Computed values

compound, case, theory, remark, result
interstitially incorporated Na in H-containing amorphous SiOCN (11% H), "q = +1, cell-to-cell mean", DD-PBE0 on r2SCAN geometries, not checked against measurements; the glass is a bond-switching model, "migration energy barrier to a distance of 10 Å, referenced to the lowest site 0.86 eV"
amorphous indium gallium zinc oxide with an atomic ratio of In:Ga:Zn = 1:3:2, "O atom (bonded to 2 Ga and 1 Zn at 1.81 to 2.05 Å), quenched structure 2, no defects", DFT (r2SCAN), "such values missed their lab check; a learned potential made the glass; the sign means little, as η is near 1", NQCC C_Q for ¹⁷O 4.28 MHz; electric-field-gradient (EFG) asymmetry η 0.94